DFT results

Y adatom defect in free-standing monolayer MoTe2 (2H phase)
functional: HSE06
remark: such sites, shapes and spins missed their lab check
height of the Y atom above the sheet's outer atomic plane (charge +1): 1.98 Å
Bader charge of the Y atom (charge +1): 1.33 e
distance from the Y atom to its nearest neighbour, Te (charge 0): 2.94 Å
height of the Y atom above the sheet's outer atomic plane (charge 0): 2.00 Å
Bader charge of the Y atom (charge 0): 1.17 e
distance from the Y atom to its nearest neighbour, Te (charge -1): 2.90 Å